{"formula": "strontium gallium oxide Sr3Ga2O6", "sg": "I4/mmm", "xc": "TASK", "calculated excess of the least direct gap over the band gap in TASK [eV]": 0.80}
{"formula": "Si2Se", "sg": "Cmcm", "xc": "TASK", "calculated excess of the least direct gap over the band gap in TASK [eV]": 0.00}
{"formula": "silver gallium aluminum telluride Ag2GaAlTe4", "sg": "I-4", "xc": "TASK", "calculated excess of the least direct gap over the band gap in TASK [eV]": 0.00}
{"formula": "Sc2Sr3O5Br2", "sg": "I4/mmm", "xc": "TASK", "calculated excess of the least direct gap over the band gap in TASK [eV]": 0.21}
{"formula": "trigonal Rb2GeF6", "xc": "TASK", "calculated excess of the least direct gap over the band gap in TASK [eV]": 0.00}
{"formula": "HgAg2GeTe4", "sg": "I-4", "xc": "TASK", "calculated excess of the least direct gap over the band gap in TASK [eV]": 0.00}
{"formula": "MgAg2SiS4", "sg": "Pc", "xc": "TASK", "calculated excess of the least direct gap over the band gap in TASK [eV]": 0.11}
{"formula": "ordered Mg0.75Zn0.25S", "sg": "P-43m", "xc": "TASK", "calculated excess of the least direct gap over the band gap in TASK [eV]": 0.00}
{"formula": "CdBeGe2P4", "sg": "I-4", "xc": "TASK", "calculated excess of the least direct gap over the band gap in TASK [eV]": 0.31}
{"formula": "neodymium copper oxide NdCuO2", "sg": "R-3m", "xc": "TASK", "remark": "4f levels left out", "calculated excess of the least direct gap over the band gap in TASK [eV]": 0.08}
{"formula": "CdAg2GeSe4", "sg": "I-4", "xc": "TASK", "calculated excess of the least direct gap over the band gap in TASK [eV]": 0.00}
{"formula": "yttrium scandium nitride Y5ScN6", "sg": "C2/m", "xc": "TASK", "calculated excess of the least direct gap over the band gap in TASK [eV]": 0.46}
{"formula": "NaMg2Si3O9H", "sg": "P-1", "xc": "TASK", "calculated excess of the least direct gap over the band gap in TASK [eV]": 0.01}
{"formula": "AlGeO3", "sg": "P-31m", "xc": "TASK", "calculated excess of the least direct gap over the band gap in TASK [eV]": 0.00}
{"formula": "magnesium cadmium zinc selenide Mg2CdZn2Se5", "sg": "Imm2", "xc": "TASK", "calculated excess of the least direct gap over the band gap in TASK [eV]": 0.01}
{"formula": "NaNdTiO4", "sg": "P4/nmm", "xc": "TASK", "remark": "4f levels left out", "calculated excess of the least direct gap over the band gap in TASK [eV]": 0.07}
{"formula": "YSe2H2Br", "sg": "P21/m", "xc": "TASK", "calculated excess of the least direct gap over the band gap in TASK [eV]": 0.00}
{"formula": "lanthanum aluminum hydride LaAlH6", "sg": "R-3m", "xc": "TASK", "calculated excess of the least direct gap over the band gap in TASK [eV]": 0.50}
{"formula": "calcium zirconium titanium oxide Ca2ZrTiO6", "sg": "P21/m", "xc": "TASK", "calculated excess of the least direct gap over the band gap in TASK [eV]": 0.02}
{"formula": "kesterite ZnCu2SiTe4", "xc": "TASK", "calculated excess of the least direct gap over the band gap in TASK [eV]": 0.21}
{"formula": "Ga3AlN4", "sg": "Pm", "xc": "TASK", "calculated excess of the least direct gap over the band gap in TASK [eV]": 0.00}